First-principles data

We ran PBEsol on Sc3InGaN5 (Imm2) (-4.5% biaxial strain in the (001) plane, other dimensions held) and found that its me* is 0.28 m_e.
When Ti7Mn2 (C2/m) ((001) in-plane biaxial strain of +1.6%) is calculated with SCAN, the mean density of states in a window of roughly ±0.2 eV centred on EF is 0.927 states/eV per atom.
We ran LAK on Pd3InSn2 (P-6m2) (remark: doubtful: it includes the strain energy of another functional's geometry) and found that its formation energy is -0.3 eV per atom.
When FeIr2 (Fmmm) is calculated with PBEsol, the magnetic moment is 0.0 Bohr magnetons per atom.